Simulation summary

HSE06 run on Ti5CrN6 (space group C2/m, no. 12) (remark: not the ground state) finished: magnetization M = 0.24 μ_B/atom
r2SCAN+rVV10 run on Ta2N (space group P-31m, no. 162) finished: density of electronic states g(E) within roughly 0.4 eV on either side of the Fermi level = 0.349 states/eV per atom